According to LAK on r2SCAN geometries, an O atom (bonded to 1 In, 2 Ga and 1 Zn; 3.25 Å from the defect) at interstitial H (charge -1; as H on metal; nearest metals In at 1.8 Å, In at 2.2 Å, Zn at 2.4 Å, Ga at 3.1 Å and Ga at 3.3 Å) in amorphous InGaZnO4 (remark: such values missed their lab check; a learned potential made the glass; usually not the lowest form at this charge; includes a lasting rearrangement of the glass) has a ¹⁷O quadrupolar coupling constant C_Q of -2.15 MHz. According to LDA on rescaled PBEsol geometries, the step edge parallel to [01̄1] (vicinal tilt toward (100)) between (211) terraces of W [Im3̄m] (non-reconstructed (833) vicinal slab, 1 ML step height, 10.0 Å terrace width) (remark: such dipoles came out smaller than the few measured ones) has a step dipole moment per repeat unit (positive when it reduces the work function) of 0.180 D.